double perovskite Sr₂MgMoO₆ (space group I4/m, no. 87) was studied in r²SCAN+rVV10, where its magnetic moment per atom equals 0.00 Bohr magnetons per atom.

Within r²SCAN+rVV10, Pb₂Ti₇SnO₂₀ (space group P2/c, no. 13) is found to have a cell volume per atom of 10.9 A^3/atom.

PdPb (space group P63/mmc) was studied in r²SCAN+rVV10, where its heat of formation equals -0.28 eV/atom.

a solid solution of 20 mol% MoS₂ in WS₂, Nb-doped at a level of 10^16.8 cm⁻³, grown under hydrogen (10^−4 bar, 800 °C, anion share 0.6) and thermally annealed at 675 °C was studied in VASP (PBEsol with hybrid band edges) (remark: hydrogen from H2 or its compound with the anion, whichever gives it the lower chemical potential; in holes, at the solubility limit), where its log10 doping limit (cm⁻³) equals 19.51.